Computed values

Q: What does scalar-relativistic r2SCAN give for an isolated pair of neutral Cl and Cd atoms (lowest electronic state found, spin-unrestricted)?
A: The S² expectation value at an internuclear distance of 2.2 Å is 0.75.